First-principles data

Q: What does r2SCAN+rVV10 give for Y$_2$CeCs$_3$Se$_6$ (C2/m, monoclinic)?
A: The atomic volume is 33 Å³/atom.

Task: estimate the DFT (r2SCAN) result for Cu$_2$K$_2$RbF$_7$ (I4/mmm, tetragonal).
Answer: atomic volume 15 Å³/atom

Task: estimate the DFT (r2SCAN) result for RhFe$_4$Y$_2$B$_4$ (Fmmm, orthorhombic).
Answer: atomic volume 12 Å³/atom

Task: estimate the DFT (r2SCAN) result for La3Ni7Ga2 (R-3m).
Answer: atomic volume 16 Å³/atom

Task: estimate the DFT (r2SCAN) result for Cr$_5$SrS$_8$ (Cm, monoclinic).
Answer: atomic volume 18 Å³/atom

Q: What does DFT (r2SCAN) give for IrHg$_2$Li$_2$O$_6$ (C2/m, monoclinic)?
A: The atomic volume is 13 Å³/atom.

Task: estimate the DFT (r2SCAN) result for Pd$_2$RhSc$_5$ (Pbam, orthorhombic).
Answer: atomic volume 19 Å³/atom

Q: What does DFT (r2SCAN) give for TcNaF$_6$ (R$\bar{3}$, rhombohedral)?
A: The atomic volume is 15 Å³/atom.